Simulation summary

Task: estimate the HSE06-D3(BJ) on r2SCAN+rVV10 geometries result for one Ar atom on free-standing monolayer 1H-MoS2 with a hole of one ring (three Mo and three S columns) (bound by physisorption).
Answer: maximum magnitude of an atomic moment opposed to the main moment, PAW-sphere integrated 0.58 μB, largest on-site moment in the PAW sphere, magnitude 0.58 μB and calculated E$_{g}$ at Γ (72-atom periodic sheet) 0.89 eV